With LAK on r2SCAN geometries, we obtain for a Zn atom (neighbours O at 1.89, 1.93 and 2.14 Å; H at 1.67 Å; nearest metal Zn at 2.80 Å; 1.67 Å from the defect) at an O vacancy holding one H (charge -1; as H on metal; the missing O was bonded to 1 In and 2 Zn; nearest metals Zn at 1.2 Å, In at 1.9 Å, Zn at 2.1 Å, Ga at 3.1 Å and Zn at 3.7 Å) in amorphous InGaZnO4 of low density (5.53 g/cm³) (remark: such values missed their lab check; a learned potential made the glass; metals trap two of the electrons, and in HSE06 such forms are almost never as stable as charge +1; includes a lasting rearrangement of the glass) a ⁶⁷Zn C_Q of 23.2 MHz and an electric-field-gradient (EFG) asymmetry η of 0.35.